Simulation summary

Q: What does r2SCAN give for La2PSe [R-3m, no. 166]?
A: The electrical resistivity due to phonon scattering at room temperature in the direction of highest conductivity (r²SCAN plus any spin-orbit coupling correction) is 20.04 uOhm cm.

Q: What does r2SCAN give for Co3Al2Si [P4/mmm]?
A: The crystallographic density D_x is 6.50 g/cm³, the formation energy ΔE_cp relative to the most competing phases is 10 meV atom⁻¹, the cohesion energy is 4.86 eV/atom and the total DOS at the Fermi energy is 0.34 per eV per atom.

Q: What does r2SCAN give for Re3Fe [P63/mmc, no. 194]?
A: The crystallographic density D_x is 18.46 g/cm³, the cohesion energy is 6.63 eV/atom and the total DOS at the Fermi energy is 0.83 per eV per atom.

Task: estimate the r2SCAN result for Sr3Ag2 [R-3, no. 148].
Answer: formation enthalpy -0.24 eV/atom

Task: estimate the derived from AMSET without the carriers' screening of phonons (r2SCAN's bands fitted to HSE06's, with spin-orbit coupling), and from the phonons' Boltzmann equation (r2SCAN+rVV10) result for Ga4GeSb2Te [I-42m, no. 121].
Answer: peak p-type ZT at 600 K with the lattice thermal conductivity scaled from 300 K 0.295

Q: What does Boltzmann equation in the hybrid HSE06 give for PbCuF6 [P-1, no. 2] (remark: without scattering by spins)?
A: The lattice thermal conductivity anisotropy κ_max/κ_min at room temperature (HSE06) is 2.32, the smallest principal value of the lattice thermal conductivity tensor at room temperature (HSE06) is 1.51 W/(m K) and the direction-averaged lattice thermal conductivity κ_lat at room temperature from the HSE06 phonon BTE is 2.57 W/(m K).

Q: What does linear response in r2SCAN give for Ti3C2As [P63/mmc, no. 194]?
A: The total EPC strength is 0.86.

Q: What does r2SCAN give for Zr3AuO [Cmcm, no. 63]?
A: The phonon MFP at 50% of cumulative κ_L at room temperature from the Boltzmann transport equation with r2SCAN is 40.5 nm and the r2SCAN BTE 4ph share of heat-carrying phonon scattering at room temperature is 5.2 %.